Calculated properties

Ag3CuLa2Sn4 (P-4m2), neutral Ag-on-Sn antisite (Ag(Sn)) (site 2 of 3), 30-atom supercell, elemental reference states
functional: PET-MAD-S 1.6 (machine-learned potential)
E_f: 0.15 eV

BCo6Sc2 (Fm-3m), neutral B vacancy (V(B)), 36-atom supercell, elemental reference states
functional: DFT (r2SCAN)
E_f: -1.27 eV